First-principles data

1. tetragonal Ag2CuSnSe4 (I-42m, tetragonal), neutral Ag_Sn defect, supercell size: 32 atoms, reference: pure elements: HSE06 hybrid DFT (remark: doubtful: it includes the strain energy of another functional's geometry) formation enthalpy 2.9 eV